Computed values

A (100) slab of AsNbSi [P4/nmm] (10.5 Å slab) was studied in PBE, where its γ_surf equals 1.82 J/m^2.
A (11-20) slab of GaInO₄Zn [R3m] (6.6 Å slab) was studied in LDA, where its valence band maximum below the vacuum level equals 6.61 eV.
Within PBEsol, V2NbWO8 [Imm2] (remark: doubtful) is found to have a largest local spin magnetic moment μ_spin of 1.290 μB.
A (100) slab of MgO₃Si [C2/m] (10.4 Å slab) was studied in PBE+D3(BJ) (remark: doubtful: it includes the strain energy of another functional's geometry), where its γ_surf equals 1.36 J/m^2.
A (100) slab of ordered Hg₀.₂Mg₀.₈Te [I-4] (5.1 Å slab) was studied in r²SCAN, where its CBM depth below vacuum equals 3.56 eV.
HfO₄W [Pmn2₁] was studied in r²SCAN, where its mean density of states in a window of roughly ±0.4 eV centred on EF equals 0.345 states/eV per atom.
The (11-20) surface of In2AlP2As [P3m1] (4.2 Å film) was studied in HSEsol, where its theoretical lowest direct bandgap equals 2.687 eV.
O₁₄SnTi₃Y₄ [R-3m] was studied in r²SCAN, where its formation enthalpy equals -3.50 eV/atom.
Within PBE, a (10-10) slab of BiMn [P6₃/mmc] (3.7 Å slab) is found to have a magnetization M of 1.80 Bohr magnetons per atom.
A neutral Si vacancy in zinc-blende SiGe [F-43m] (54-atom cell) was studied in PBE (remark: doubtful), where its cell spin magnetic moment equals 0.245 μB and its largest local spin magnetic moment μ_spin equals 0.010 μB.
Within PBE+D3(BJ), Pb substituting for Ga (site 1 of 2) in InGa3N4 [Amm2] (under -0.5% of biaxial strain in the (010) plane ({110} on the underlying cubic axes), 16.7% Pb) is found to have a theoretical energy separation between the highest filled and lowest empty states of 0.000 eV.
Within PBEsol, C₆HfNb₃Ti₂ [C2/m] is found to have an average bond length from C to its 6 closest atoms of 2.215 Å.
Neutral Hᵢ in C₃Nb₂Ta [P2/m] (24-atom supercell, referenced to the pure elements) was studied in PET-OMat-S (machine-learned potential), where its E_f equals 1.70 eV.
Within AM05, InNi₂Sb [Pmn2₁] (remark: doubtful: it includes the strain energy of another functional's geometry) is found to have a formation enthalpy of -0.18 eV/atom.
Within PBE+D3(BJ), neutral Vac_S (next to 3 Mo) in MoS₄V [P-6m2] (24-atom supercell, referenced to the pure elements) is found to have an E_f of 3.31 eV.
Within PET-OMat-S (machine-learned potential), a (100) slab of HfTi₂ [C2/m] (10.6 Å slab) is found to have a γ_surf of 1.84 J/m^2.
MgO₃Zn₂ [Imm2] was studied in PBE, where its a-axis length equals 3.274 Å, its length of lattice vector b equals 9.788 Å, its unit-cell parameter c equals 4.593 Å, its ρ equals 4.582 g/cm³, its mean nearest-neighbour (NN) spacing equals 1.990 Å and its shortest nearest-neighbor distance equals 1.981 Å.
Within r²SCAN, beta-tin Si is found to have a mean density of states in a window of roughly ±0.4 eV centred on EF of 0.368 states/eV per atom.
A (10-10) slab of Al₅W [P6₃22] (12.8 Å slab) was studied in LDA, where its vacuum work function equals 4.31 eV.
Within PBE, neutral V_Te (site 3 of 3) in ordered WSe₀.₅Te₁.₅ [P3m1] (supercell of 24 atoms) (remark: doubtful) is found to have a theoretical maximum gap around the Fermi energy of 0.357 eV.
Within PBE+D3(BJ), neutral Zn_Se (site 2 of 5) in Cd₅SSe₅Zn [P3m1] (supercell of 36 atoms) is found to have a largest local spin magnetic moment μ_spin of 0.000 μB.
Within HSE06@PBE, a 2D sheet of SSeSn [Pm] (1 monolayer) is found to have a valence band maximum below the vacuum level of 6.60 eV.
A (010) slab of Ge₂IrNi [P2₁/m] (3.6 Å slab) was studied in PBE (remark: doubtful: it includes the strain energy of another functional's geometry), where its γ_surf equals 1.07 J/m^2.
Within r2SCAN+SOC, neutral V_Ge (next to 1 Se and 5 Te) in Ge₂Se₃Sn₄Te₃ [Pm] (24-atom supercell, referenced to the pure elements) (remark: doubtful: it includes the strain energy of another functional's geometry) is found to have an E_f of 0.11 eV.
Within HSE06+D3(BJ), the (100) surface of VNbO4 [Imm2] (3.9 Å film) is found to have a magnetization M of 0.33 Bohr magnetons per atom.
Measurements on AsFe2 (P4/nmm) find an ordered moment of 1.28 μB (Cu2Sb type, for Fe, M(I) site). Within WC, AsFe₂ [P4/nmm] is found to have a mean density of states in a window of roughly ±0.2 eV centred on EF of 0.977 states/eV per atom, a degree of spin polarisation around EF of -70.87 % and a largest local spin magnetic moment μ_spin of 2.113 μB.
Within PBE, C49 TiSi2 [Cmcm] is found to have a mean density of states in a window of roughly ±0.2 eV centred on EF of 0.258 states/eV per atom.
A (010) slab of CoFeNi [Imm2] (3.5 Å slab) was studied in PBEsol, where its mean density of states in a window of roughly ±0.2 eV centred on EF equals 1.524 states/eV per atom, its degree of spin polarisation around EF equals -77.62 % and its largest local spin magnetic moment μ_spin equals 2.749 μB.
Within PBEsol, a (11-20) slab of ordered In₀.₅Ga₀.₅P [P3m1] (4.0 Å slab) is found to have a γ_surf of 0.55 J/m^2.
A (001) slab of AgW₂ [Fmmm] (13.9 Å slab) was studied in r2SCAN+rVV10, where its γ_surf equals 4.40 J/m^2.
Within vdW-DF-cx, a (010) slab of CsGaSe₃ [P2₁/c] (6.4 Å slab) is found to have a CBM depth below vacuum of 1.97 eV.
Ga substituting for Ge in Y2Ti2GeSi [P4mm] (1 in 4) was studied in LDA, where its ΔE_sub equals 1.05 eV.